DFT results

the reaction Ir(EtCp)(chd)* + H* → Ir(chd)* + EtCpH* on Ir(100) (EtCpH: 1-ethylcyclopentadiene, chd: 1,3-cyclohexadiene) was studied in rev-vdW-DF2 (remark: this method puts whole depositions too far uphill; an adsorbed state has a lower form, perhaps behind a barrier), where its reaction energy E_rxn, non-interacting separate adsorbates equals -3.43 eV.
Within rev-vdW-DF2, the reaction HCOOH* → HCOO* + H* on Ru(10-15) precovered with 5.9 C2H5 per nm² (1.35 nm² cell) (remark: not checked against measurements; the layer rearranges into a higher form than its reference, and a lower one may exist; the layer rearranges into a lower form than its reference; the layer has a lower arrangement that the search missed; the search may have missed a lower arrangement of the layer) is found to have a reaction energy E_rxn, non-interacting separate adsorbates of -1.17 eV.
The etch step (*Si)3Si(OH) + H2O2(g) → (*Si)2Si(OH)2 + *Si(OH) (H2O2 breaking the Si-Si back bond) on hydrogen-terminated silicon (111) with one Si-H bond per top-layer atom (1.15 nm² cell) was studied in rev-vdW-DF2//r2SCAN+rVV10 (remark: not checked against measurements), where its relative energy of the product (separated reactants = 0) equals -3.52 eV.
Within RPBE//rev-vdW-DF2, the reaction Ru(chd)(CO)2* → Ru(chd)(CO)* + CO* on Al/Ru-terminated RuAl(110) (chd: 1,3-cyclohexadiene) (remark: this method puts whole depositions too far uphill) is found to have a reaction energy E_rxn, non-interacting separate adsorbates of -0.42 eV.
The reaction O-H* + O-Co(iPr-amd)* → (O)2Co* + HiPr-amd (later ligand exchange; following O-H* + Co(iPr-amd)2 → O-Co(iPr-amd)* + HiPr-amd; the grafted Co is bonded to one O of the surface; iPr-amd = N,N'-diisopropylacetamidinato) on amorphous SiO2 surface bearing 4.1 OH groups per nm² (1.45 nm² cell) was studied in r2SCAN+rVV10 (remark: not checked against measurements; its electronic state is in doubt; one patch of a glass that a learned potential made; the initial surface has a lower form; the reference surface isn't in its lowest form), where its reaction energy to the separated products at the best site found equals 1.07 eV.
the reaction HI* → H* + I* on Rh(111) precovered with 1.3 hfac per nm² (1.57 nm² cell, hfac: hexafluoroacetylacetonate) was studied in rev-vdW-DF2 (remark: not checked against measurements), where its reaction energy E_rxn, non-interacting separate adsorbates equals -1.85 eV.
the cleavage of Al(CH3)2Cl* into Al(CH3)2* and Cl* on Al/Cu-terminated η2-CuAl(001) (setting with b shortest and a longest) was studied in RPBE//rev-vdW-DF2 (remark: this method puts whole depositions too far uphill), where its reaction energy E_rxn, non-interacting separate adsorbates equals 0.18 eV.
the reaction Al(N(CH3)2)3* + Ni(tmeda)Cl2* → Al(N(CH3)2)3Cl* + Ni(tmeda)Cl* on Al-terminated NiAl(100) (tmeda: tetramethylethylenediamine) was studied in r2SCAN+rVV10//rev-vdW-DF2 (remark: this method puts whole depositions too far uphill), where its reaction energy E_rxn, non-interacting separate adsorbates equals -0.12 eV.